DFT results

With AM05, we obtain for triclinic GaAlSTeSe [P1] (remark: doubtful: it includes the strain energy of another functional's geometry) a total energy minus that of the P1 configuration in which 71% of pairs are unlike of 6.836 meV/atom.